DFT results

Formula, Space group, System, Theory, Remark, Result
HgInCl, I4/mmm, "Zn(Hg), 25% Zn", rVV10, "doubtful: the k-mesh, or the interpolation on it, may be too coarse", electronic DOS in a window of about ±0.4 eV centered on the Fermi energy 0.084 states/eV per atom
Ga3PAs2, C2221, -, r²SCAN, -, calculated energy gap 1.41 eV
Pd2ZnIn, Fm-3m, "(110) slab, 8.9 Å film", r2SCAN+D3(BJ), -, electronic DOS in a window of about ±0.2 eV centered on the Fermi energy 0.401 states/eV per atom
RbTlZn2Sb2, P-3m1, "(11-20) slab, 4.5 Å film", r²SCAN, -, surface energy 0.40 J m⁻²
W2PtPd3, Pmm2, "(110) slab, 4.5 Å film", GGA-PBEsol, -, work function φ 5.10 eV
caesium sodium bismuth chloride, Fm-3m, "V(Cs)^0, 30-atom cell, from the pure elements", SevenNet-l3i5 (machine-learned potential), -, formation enthalpy 3.70 eV
TaMoS3Se, P-3m1, "V(S)^0 (site 1 of 3), 36-atom cell", rev-vdW-DF2, -, electronic DOS in a window of about ±0.4 eV centered on the Fermi energy 0.435 states/eV per atom
Pd8Ag, C2/m, -, PET-MAD-S 1.6 (machine-learned potential), -, mean atomic volume 15.2 Å³ per atom
AgSnInSe3, Cmcm, "(110) slab, 11.3 Å film", r2SCAN+rVV10, -, surface energy 0.52 J m⁻²
beta′-Mg9Si5, -, "Pb(Si) (site 3 of 3), 1 in 10", SevenNet-l3i5 (machine-learned potential), -, substitutional energy 0.17 eV
CrCo4, C2/m, "V(Co)^0, 30-atom cell, Co-rich", GGA-PBEsol, doubtful: it relaxed to a cell whose proportions differ from the given one's by over 8%, formation enthalpy 2.18 eV
CaPd2NiGa4, R-3m, "Cu(Pd), 1 in 8", vdW-DF2, doubtful: it includes the strain energy of another functional's geometry, substitutional energy 0.89 eV
La3Cr2N6, I4/mmm, -, vdW-DF, -, electronic DOS in a window of about ±0.4 eV centered on the Fermi energy 0.525 states/eV per atom; degree of spin polarisation around EF 51.65 %
In2NAs, P1, -, r2SCAN+D3(BJ), -, calculated electronic gap between occupied and empty levels 0.000 eV
rock-salt ZnO, Fm-3m, "Fe substituting for Zn, 1 in 16", GGA-PBEsol, "doubtful: the run may have ended in a false, metastable or unconverged electronic or spin state", substitutional energy 1.45 eV
Pd5Sn2, Ibam, -, PET-OMAD-S (machine-learned potential), -, formation energy from the elements -0.52 eV/atom